Calculated properties

La2AsN (P4/mmm)
functional: r²SCAN
volume per atom: 24.7 Å³/atom

Sn4PtTe10 (P-3m1)
functional: rev-vdW-DF2
volume per atom: 29.8 Å³/atom

K2W3O9 (P-3m1), uniaxial strain ε = -1.5% along [11-20]
functional: GGA-PBEsol
volume per atom: 12.5 Å³/atom

ZnSiN2 (R3m), (0001) biaxial strain, ε = -0.8%
functional: PET-MAD-S 1.6 (machine-learned potential)
volume per atom: 10.3 Å³/atom

Sr2HfSnO6 (P4/m), (001) biaxial strain, ε = +2%
functional: GGA-PBEsol
volume per atom: 13.8 Å³/atom

Rb4VS4 (P-43m)
functional: GGA-PBE
volume per atom: 33.5 Å³/atom

CoNi3Si8 (Pmmm), at 15 GPa
functional: GFN1-xTB (tight binding)
volume per atom: 13.1 Å³/atom

Cd3Zn (Pm-3m)
functional: GGA-PBE
volume per atom: 20.5 Å³/atom